Computed values

B3LYP-D4/C-PCM with no outer waters run on aqueous [Te(C2H3O2)(OH)3(H2O)], distorted square pyramidal, singlet, ligand bound by 1 carboxyl O; ligand, in any protonation state: acetate finished: Te–O(carboxyl) bond length = 2.366 Å, shortest tellurium–hydroxide bond length = 1.943 Å, length of the longest tellurium–hydroxide bond = 1.995 Å, distance between tellurium and the coordinated water oxygen = 2.682 Å